Simulation summary

Experimentally, unstrained Kr (solid, Fm-3m) has an electron mass of 0.5 m_e (from Wannier series of methyl iodide impurity, impurity absorption spectra). With rVV10, we obtain for Kr (P63/mmc) (-1% uniaxial strain along [1-100]) a mean electron effective mass of 0.42 electron masses.

With rVV10, we obtain for C4H4N8 (P21/c) a mean electron effective mass of 1.67 electron masses.

As measured, unstrained Si (phase not stated) has an electron mass of 0.19 m_e (light electrons (smaller of two masses)). With WC, we obtain for Si (C2/m) (+1.2% biaxial strain in the (010) plane) (remark: doubtful: the k-points may have missed a band edge, or a crossing of bands) a mean electron effective mass of 0.30 electron masses.

Calculations on Li1 O2 Sb1 (P4/nmm) with MGGAC yield a mean electron effective mass of 0.29 electron masses.

With rVV10, we obtain for C22H12S2 (P21) (at 4 GPa) a mean electron effective mass of 1.40 electron masses.

With DFT-PBEsol, we obtain for Ba1 Cu1 Sc1 Se3 (Cmcm) (+1.5% uniaxial strain along [100]) a mean electron effective mass of 0.69 electron masses.

Calculations on Cu4 Ge1 S8 Si1 Zn2 (C2) with BEEF-vdW yield a mean electron effective mass of 0.22 electron masses.

With DFT (r2SCAN), we obtain for Be2 S3 Te2 Zn3 (R3m) a mean electron effective mass of 0.24 electron masses.

Calculations on Ba1 Ga2 Se2 Te2 (Cccm) with HISS yield a mean electron effective mass of 0.34 electron masses.

With DFT-PBEsol, we obtain for Hg1 Mg4 Pb1 Se4 Te2 (Cm) a mean electron effective mass of 0.21 electron masses.

Calculations on Br4 Cl2 Ge3 (P-3m1) with DFT (LDA) yield a mean electron effective mass of 0.41 electron masses.

With DFT (LDA), we obtain for MgGa2Se2S2 (C2) (on the lattice of MgAl2Se2S2) a mean electron effective mass of 0.16 electron masses.

With DFT (r2SCAN), we obtain for O8 Sr1 Ti1 V2 (P-3m1) a mean electron effective mass of 1.09 electron masses.

Calculations on Nb1 O7 Y3 (Cmcm) (+2.4% biaxial strain in the (001) plane) with DFT (r2SCAN) (remark: doubtful) yield a mean electron effective mass of 1.45 electron masses.

Calculations on SnS2 (Fd-3m) (+1.2% shear strain between [001] and [110]) with hybrid DFT (HSE06) yield a mean electron effective mass of 0.42 electron masses.

With r2SCAN+rVV10, we obtain for Hf2 S5 Se1 Zr1 (P3m1) a mean electron effective mass of 0.71 electron masses.

When unstrained O1 Sr1 (Fm-3m) is measured, the electron mass is 0.77 m_e (polaron, Hall mobility). With DFT-PBEsol, we obtain for O1 Sr1 (P63/mmc) (-2% biaxial strain in the (11-20) plane) (remark: doubtful) a mean electron effective mass of 0.69 electron masses.

Calculations on Ba1 Ge2 Se4 Sr1 (P2/m) (on the lattice of BaSrSn2Se4) with optB88-vdW yield a mean electron effective mass of 0.24 electron masses.

Calculations on Ga4N3F3 (Cm) with DFT-PBEsol yield a mean electron effective mass of 0.17 electron masses.

With TM, we obtain for C4 Ca1 O4 (I41/amd) (-1.6% uniaxial strain along [100]) a mean electron effective mass of 2.10 electron masses.

With r2SCAN+rVV10, we obtain for C20H16Br2 (P-1) (+1.6% biaxial strain in the (001) plane) (remark: doubtful) a mean electron effective mass of 1.63 electron masses.

Calculations on Cs1 In1 Mo2 O8 (P-3m1) (-2.4% uniaxial strain along [11-20]) with DFT-PBEsol (remark: doubtful) yield a mean electron effective mass of 2.10 electron masses.

Calculations on As1 Cd4 P2 Rb1 (R-3m) with DFT (r2SCAN) (remark: doubtful: the gap is so narrow that the bands may be inverted) yield a mean electron effective mass of 0.04 electron masses.

With DFT (LDA), we obtain for S (P3221) (+3% biaxial strain in the (11-20) plane) (remark: doubtful: it relaxed to a cell whose proportions differ from the given one's by over 8%) a mean electron effective mass of 0.44 electron masses.

With r2SCAN+D3(BJ)-ATM, we obtain for thortveitite-type Lu2Si2O7 (at 3 GPa) a mean electron effective mass of 0.49 electron masses.

With DFT-PBEsol, we obtain for BaCa2ZnSnSiO8 (P3) a mean electron effective mass of 0.44 electron masses.

Calculations on Al1 In5 P6 (Pm) (+1.5% biaxial strain in the (010) plane) with DFT-PBEsol yield a mean electron effective mass of 0.07 electron masses.

Calculations on TlGaCl6 (C2) with DFT-PBEsol yield a mean electron effective mass of 0.87 electron masses.

With DFT-PBEsol, we obtain for Ca2 F2 Se1 (P-3m1) (on the lattice of Ca2SF2) a mean electron effective mass of 0.62 electron masses.

In experiments on unstrained Te1 Zn1 (F-43m), the electron mass is 0.12 m_e (weighted average over directions). With WC, we obtain for Te1 Zn1 (P6422) (-3.6% biaxial strain in the (11-20) plane, other dimensions held) a mean electron effective mass of 0.08 electron masses.

With rev-vdW-DF2, we obtain for CCl2F3I (Cmce) a mean electron effective mass of 3.20 electron masses.

Calculations on Rb1 Te1 (Pbam) (+2.4% uniaxial strain along [100]) with DFT (LDA) (remark: doubtful) yield a mean electron effective mass of 0.87 electron masses.